compound; case; functional; remark; result
silicon vacancy near the interface between SiO2 and Si(001) in model 3; 0.6 Å on the Si side of interface 2, site with 2 O and 2 Si bonded neighbours; HSE06 hybrid DFT; "one site in one model; this method missed its lab check"; isotropic HFCC (29Si) of the atom with the largest spin population, charge state -1 -197.8 MHz
a C vacancy near the interface of SiO2 on 4H-SiC(1-100); 5.6 Å into the 4H-SiC from interface 1, at a site bonded to 4 Si; HSE06 hybrid DFT; "one site in one model; this method missed its lab check"; isotropic HFCC (29Si) of the atom with the largest spin population, charge state +1 -282.3 MHz
an O vacancy near the interface of Si4O5N2 on Si(001); 1.3 Å into the amorphous Si4O5N2 from interface 2, at a site bonded to 2 Si; HSE06 hybrid DFT; "one site in one model; this method missed its lab check"; isotropic HFCC (29Si) of the atom with the largest spin population, charge state +1 -780.3 MHz
O vacancy near the SiO2/strained-Si0.75Ge0.25(110) interface, strain set by Si; at a depth of 0.6 Å in amorphous SiO2 from interface 2, 2-fold coordinated by Si; HSE06 hybrid DFT; "one site in one model; this method missed its lab check"; isotropic HFCC (29Si) of the atom with the largest spin population, charge state +1 -236.4 MHz
interstitial H near the interface of HfO2/SiO2 on Si(001); 0.7 Å into the Si from interface 1, the upper (001) face of Si against SiO2, bonded to 2 Si at charge +1, bonded to 1 Si at charge -1; HSE06 hybrid DFT; "one site in one model; this method missed its lab check"; isotropic HFCC (29Si) of the atom with the largest spin population, charge state 0 -171.9 MHz
N vacancy near the interface, SiO2 on Si3N4; at a depth of 6.2 Å in amorphous Si3N4 from interface 2, 3-fold coordinated by Si; HSE06 hybrid DFT; "one site in one model; this method missed its lab check"; isotropic HFCC (29Si) of the atom with the largest spin population, charge state +2 -791.2 MHz